{"compound": "CdSnF4", "space_group": "Aem2", "method": "r²SCAN+rVV10", "theoretical band gap [eV]": 2.53}